Simulation summary

1. NdAl3(BO3)4 in R32: DFT-r2SCAN average vibrational frequency of the neodymium atoms 139 cm-1, average vibrational frequency of the aluminum atoms 412 cm-1, average vibrational frequency of the boron atoms 914 cm-1, average vibrational frequency of the oxygen atoms 548 cm-1